First-principles data

the reaction Ir(MeCp)(cod)* + O* → Ir(cyclo[CCH2CH2CHCHCH2CH2CH])(MeCp)* + OH* on Ir(100) (cod: 1,5-cyclooctadiene) was studied in harmonic transition-state theory on optB88-vdW//rev-vdW-DF2 (remark: the same calculation in rev-vdW-DF2 missed its lab check on barriers; an adsorbate's ring lies on the surface, and has nearly left its metal; a lower path, on which other bonds change too, may exist), where its log10 of the reverse rate coefficient in s⁻¹ per surface site at 300 °C, for unit coverages of the reacting species equals -18.4.
Cr on B's site in BN (F-43m) (charge 0, spin 3/2, about C2v symmetry, nucleus: Cr with 4 N at 1.81 to 1.82 Å, part of the defect and with the most spin) was studied in r²SCAN on HSE06 geometries, where its Voronoi spin population of the atom equals 2.574 electrons.
Within r2SCAN, an O atom (bonded to 3 In and 1 Zn; 3.12 Å from the defect) at two interstitial H from a split H2 (charge 0; as one H on metal and a hydroxyl; the metals nearest to either H are In at 1.9 Å, Zn at 2.4 Å, Zn at 2.4 Å, Zn at 2.5 Å and Zn at 2.5 Å) in amorphous multicomponent oxide with In, Ga and Zn cations in a mole ratio of 2:1:2 (remark: such values missed their lab check; a learned potential made the glass) is found to have an oxygen-17 quadrupolar coupling C_Q of 2.59 MHz and an asymmetry parameter of the nuclear quadrupole interaction of 0.20.
A nearest-neighbor Zr(Al)–C(O) pair in sapphire (Al2O3) (C1 geometry, q = +1) was studied in r2SCAN, where its defect bond length d_C-O from a single-k-point calculation in the 80-site supercell equals 1.720 Å and its net μ_spin equals 0 μ_B.
Within harmonic transition-state theory on r²SCAN+rVV10//rev-vdW-DF2, the reaction Mo(CH3NCH2)(N(CH3)2)* → Mo(N(CH3)2)* + CH3NCH2* on Si-terminated Mo3Si(110) precovered with 14.8 Si per nm² (periodic surface cell of 1.35 square nanometres) (remark: the same calculation in rev-vdW-DF2 missed its lab check on clean surfaces' barriers; the surface itself rearranges; the layer has a lower arrangement that the search missed; the saddle has no imaginary mode on a rigid slab) is found to have a log10 of the forward rate constant in s⁻¹ at 200 °C of 6.8, a log10 of the forward rate constant in s⁻¹ at 300 °C of 7.9, a log10 of the forward rate constant in s⁻¹ at 400 °C of 8.7 and a log10 of the reverse rate coefficient in s⁻¹ per surface site at 300 °C, for unit coverages of the reacting species of 0.8.
Within r²SCAN+rVV10, polar orthorhombic ZrO2 (space group 29) with cation-site La at 6.25% and compensating O vacancies on 1.56% of the O sublattice (Zr30La2O63 SQS (one configuration), (111) film strained biaxially by +1%, collective polarization reversal, o-t-o path) (remark: not checked against measurements; the tetragonal structure is distorted) is found to have an activation barrier for ferroelectric switching of 43.1 meV per formula unit, a ΔE between final and initial polarization states, E_final − E_initial, with dopants kept on their original sites of 37.0 meV per formula unit, a Ps = ΔP/2 along the c axis of 43.7 μC cm⁻² and an out-of-plane spontaneous polarization of 25.1 μC cm⁻².
a silicon dangling bond with three oxygen back bonds near the interface between SiO2 and Si(001) (model 4) (3.3 Å into the amorphous SiO2 from interface 1, total charge 0, reaction: Si• + HF → Si-F + H) was studied in r²SCAN + transition-state theory with a kT/h prefactor (remark: one path at one site in one model; the released atom ends up bonded, not free; the reactants have a lower arrangement; not checked against measurements), where its order of magnitude, log10(k/s⁻¹), of the forward rate with zero-point vibrational energy correction at 125 °C equals 6.4 and its order of magnitude, log10(k/s⁻¹), of the forward rate with zero-point vibrational energy correction at 400 °C equals 9.3.
layered hexagonal (held flat) GaN with Mg on 8.33% of the cation sites and Hf on 8.33% of the cation sites (clamped to the wurtzite phase's (0001) plane at 0% biaxial strain, one quasi-random Ga40Mg4Hf4N48 cell) was studied in r²SCAN+rVV10, where its Bader charge of Ga (average) equals 1.69 e, its Bader charge of Mg (average) equals 1.70 e, its Bader charge of Hf (average) equals 2.36 e and its Bader charge of N (average) equals -1.75 e.
gaseous Cr(C6H6)(CO)3 (name: (benzene)tricarbonylchromium) was studied in B2GP-PLYP-D3(BJ)//ωB97X-D3(BJ) (remark: not checked against measurements; the double hybrid and the other functionals disagree; spin-contaminated; the ion is at best metastable; a dipole-bound anion wouldn't show in this basis), where its adiabatic electron affinity equals -0.86 eV.
Within r²SCAN ΔSCF on HSE06 geometries, a C atom (bonded to 4 Si at 1.78 to 1.87 Å; 2.7 Å from the defect's centre; 1.6 Å into the 4H-SiC from the interface at the Si face (0001) of 4H-SiC) at interstitial H (charge +1; 1.1 Å into the amorphous SiO2 from the interface at the Si face (0001) of 4H-SiC) in a stack of 4H-SiC with a nitrided SiO2 dielectric on its polar faces (remark: atoms' shifts narrowly missed their lab check; one small model of the interface) is found to have a C 1s binding energy minus its average over interior sites of the 4H-SiC without the defect of 0.29 eV.
Within r2SCAN, the Σ43 (335)[1-10] symmetric tilt grain boundary in fcc Cu (pulled along its normal at 0 K with the lateral lattice held, 44-site bicrystal 2.5 Å across at its narrowest with boundaries 12 Å apart, 450 eV cutoff, strain counted from the clean bicrystal's length) (remark: the cell's two boundaries interact; not fully relaxed) is found to have a largest interstitial hole radius at 18% strain, measured to the nearest atom centre of 2.7 Å and a peak sideways sliding between neighbouring atoms at ε = 18% of 1.2 Å.
Within r2SCAN, an O atom (bonded to 2 Ga and 2 Zn; 2.86 Å from the defect) at an O vacancy holding one H (charge -1; as H on metal; the missing O was bonded to 2 Ga and 1 Zn; nearest metals Ga at 1.6 Å, Zn at 2.0 Å, Ga at 2.9 Å, Zn at 3.0 Å and Zn at 3.3 Å) in a-Ga-Zn-O (cation ratio Ga:Zn = 1:5) (remark: not checked against measurements; a learned potential made the glass; metals trap two of the electrons, and in HSE06 such forms are almost never as stable as charge +1; without the cell's charged background, about 0.2 eV higher per unit of positive charge; with the core hole its sign may differ) is found to have an initial-state contribution to the O 1s binding energy shift from the average over O atoms in the defect-free film of 0.48 eV and an initial-state chemical shift of the O 1s XPS binding energy from the same atom's defect-free value of 0.01 eV.
An ordered monolayer of the alkene C12H7F17 (Ge-H* + R-CH=CH2 → Ge-CH2CH2R*, R = 1H,1H,2H,2H-perfluorodecyl) on H/Ge(111) (1 ML, on-top sites) (surface density 2.41 molecules per nm², 1 in each cell) was studied in optB88-vdW on rev-vdW-DF2 geometries (remark: this kind of calculation missed its lab check; such changes were mostly too negative), where its ΔΦ (vacuum level shift, no band bending) equals -0.07 eV.
Within PBEsol on rescaled r²SCAN geometries, a suspended 1.36 nm diameter [110]-oriented nanowire of ZrAl3 (No. 139) (D0₂₃ structure, repeat unit Al36Zr12 (48 atoms)) (remark: functionals differ widely on its moments; its moments gain little, and may vanish with more k-points) is found to have a DOS at EF of 0.583 states/(eV atom).
Within r2SCAN, bromine-doped In2O3 (Ia-3) containing 4.8×10²⁰ cm⁻³ of substitutional Br_O (1.04% of that sublattice) (neutral dopants in a periodic supercell, undoped r2SCAN lattice parameters, without SOC) (remark: the same calculation in HSE06 missed its lab check) is found to have a Burstein–Moss shift of the undoped host at the same electron concentration in the rigid-band approximation of 0.854 eV, a rigid-band electron optical effective mass of the undoped host at equal carrier density of 0.329 m₀ and an unscreened plasma frequency ħω_p (rigid-band model of the undoped host, same electron density) of 1.41 eV.
Within HSE06 at r²SCAN's lattice, a nearest-neighbor H(i)–Te(As) pair in zinc-blende AlAs (charge state 0, C_3v symmetry) is found to have a defect bond length d_H-Al from a single-k-point calculation in the 64-site supercell of 1.677 Å.